Computed values

[LAK on r²SCAN geometries] amorphous InGaZnO4 of low density (4.75 g/cm³), Zn atom (bonded to 3 O at 1.86 to 1.87 Å), defect-free, quenched sample 1 (remark: such values missed their lab check; a learned potential made the glass): ⁶⁷Zn NMR quadrupolar coupling parameter C_Q = 58.2 MHz